DFT results

- Ag3Sn, (100)-oriented slab, around 7 Å in thickness: r2SCAN+SOC E_vac − EF 4.39 eV
- Heusler TiCo2Sn(1 1 0) surface [Fm-3m, no. 225], slab thickness = 6.4 Å: LDA E_vac − EF 4.57 eV